compound  space group  case  theory  remark  result  lab value
Ga2S3  R-3m  -  LDA  doubtful: the gap is so narrow that the bands may be crossed or inverted  computed direct gap E_g,dir 0.502 eV  Ga2S3 (Cc): band gap = 2.8 eV
hexagonal tantalum diboride  -  (10-10)-plane biaxial strain: +3%, cell clamped out of plane  PBEsol  -  589 nm reflectivity 70.63 %; real refractive index (589 nm) 2.014; imaginary part of the refractive index at 589 nm 4.283; real refractive index (193 nm) 2.204; imaginary part of the refractive index at 193 nm 2.064  -